DFT results

a-InGaZnO₄ at a low density of 4.75 g/cm³, Ga atom (bonded to 4 O; 2.79 Å from the defect) at an O vacancy holding one H (charge +1; as H on metal; the missing O was bonded to 1 In and 2 Ga; nearest metals In at 2.0 Å, Ga at 2.7 Å, Ga at 2.9 Å, Zn at 3.2 Å and Zn at 3.3 Å); LAK on r2SCAN geometries (remark: such values missed their lab check; a learned potential made the glass; includes a lasting rearrangement of the glass); ⁷¹Ga QCC (C_Q) 30.8 MHz